Mo6SnPb (Pm-3) by DFT-PBEsol → density of states within about 0.4 eV of the Fermi level 0.594 states/eV per atom, energy of mixing from Mo3Sn and Mo3Pb in the Pm-3n structure 1.080 meV/atom
rhombohedral VTa$_2$TiC$_3$ (R3m), $\mathrm{Ta_{i}}$[0] defect, 28-atom host supercell by MS-PBEl → density of states within about 0.4 eV of the Fermi level 0.439 states/eV per atom
Ag5Cu6Al (Cm), neutral H interstitial, 36-atom cell by AM05 → density of states within about 0.4 eV of the Fermi level 0.267 states/eV per atom
trigonal Al$_2$WTi$_3$C$_2$ (P3m1), $\mathrm{Ag_{Ti}}$ defect (site 2 of 3), 1 out of 12 by optB86b-vdW → density of states within about 0.4 eV of the Fermi level 0.471 states/eV per atom
tetragonal WRb$_2$ClI$_4$Br (I4mm) by DFT-PBEsol → density of states within about 0.4 eV of the Fermi level 0.769 states/eV per atom, highest zone-centre vibration of the computed cell 310.0 cm⁻¹
rhombohedral Zn$_3$Ca$_2$Sr$_2$ (R$\bar{3}$m), $\mathrm{Ca_{i}}$[0] defect, 28-atom host supercell by GAM → density of states within about 0.4 eV of the Fermi level 0.830 states/eV per atom
tetragonal Bi$_5$GaBa$_2$ (I4mm) by DFT-PBEsol → density of states within about 0.4 eV of the Fermi level 0.524 states/eV per atom
monoclinic SnAu$_3$Sc$_4$ (C2/m) by DFT-PBEsol → density of states within about 0.4 eV of the Fermi level 0.894 states/eV per atom
cubic IrMoZrHf (F$\bar{4}$3m), $\mathrm{Vac_{Ir}}$[0] defect, 32-atom host supercell by DFT-PBEsol → density of states within about 0.4 eV of the Fermi level 0.857 states/eV per atom
monoclinic Sc$_6$Se$_2$S$_3$ (C2/m) by DFT (LDA) → density of states within about 0.4 eV of the Fermi level 0.551 states/eV per atom
cubic Ag$_2$YLa (Fm$\bar{3}$m), $\mathrm{Pt_{Ag}}$ defect, 1 out of 16 by DFT-PBEsol → density of states within about 0.4 eV of the Fermi level 0.913 states/eV per atom
monoclinic LaBa$_3$S$_4$ (P2/c) by DFT-HSE06 → density of states within about 0.4 eV of the Fermi level 0.256 states/eV per atom
tetragonal NiMgSi$_3$ (I4mm), $\mathrm{Si_{Mg}}$[0] defect, 25-atom host supercell by DFT-r2SCAN → density of states within about 0.4 eV of the Fermi level 0.269 states/eV per atom
ZrNi2Si2 (I4/mmm), V substituting for Zr, 1 in 5 by DFT-PBEsol → density of states within about 0.4 eV of the Fermi level 0.634 states/eV per atom, spin polarisation near the Fermi level -0.66 %, net spin moment of the cell 0.657 μB, largest spin moment on one atom 0.794 μB
tetragonal Nb$_3$Si$_2$ (P4/mbm), $\mathrm{Li_{Si}}$ defect, doped with 12.5% lithium by mBEEF → density of states within about 0.4 eV of the Fermi level 0.455 states/eV per atom
LTO CuLa$_2$O$_4$, $\mathrm{Cd_{La}}$ defect, 1 out of 8 by r²SCAN+SOC (remark: doubtful: the average over energy may be far from the value at the Fermi level itself, and can even change the other way) → density of states within about 0.4 eV of the Fermi level 0.153 states/eV per atom
pyrite-type RuO$_2$, $\mathrm{N_{O}}$ defect, 1 out of 32 by DFT-PBEsol → density of states within about 0.4 eV of the Fermi level 0.561 states/eV per atom
monoclinic Mo$_4$W$_3$HfN$_8$ (Pm), $\mathrm{Se_{N}}$ defect (site 2 of 8), 1 out of 16 by HSE12 → density of states within about 0.4 eV of the Fermi level 0.200 states/eV per atom
cubic AlCoMoTi (F$\bar{4}$3m), $\mathrm{W_{Mo}}$ defect, 1 out of 8 by DFT-PBEsol → density of states within about 0.4 eV of the Fermi level 1.206 states/eV per atom, spin polarisation near the Fermi level 0.12 %, net spin moment of the cell 20.57 μB, largest spin moment on one atom 1.248 μB
1T-ZrTe$_2$, $\mathrm{Lu_{Zr}}$ defect, 1 out of 9 by rev-vdW-DF2 → density of states within about 0.4 eV of the Fermi level 0.296 states/eV per atom
tetragonal BiAgLa$_2$ (P4/mmm) by HSEsol → density of states within about 0.4 eV of the Fermi level 0.709 states/eV per atom
triclinic ordered Si$_{3.5}$Ge$_{1.5}$C$_2$ (P1) by HISS → density of states within about 0.4 eV of the Fermi level 0.051 states/eV per atom
tetragonal AgRbBr$_3$ (I4/m), $\mathrm{Vac_{Rb}}$[0] defect, 30-atom host supercell by mTASK → density of states within about 0.4 eV of the Fermi level 0.205 states/eV per atom
orthorhombic Ga$_4$AlZn$_2$Ba (Immm) by DFT-HSE06 → density of states within about 0.4 eV of the Fermi level 0.214 states/eV per atom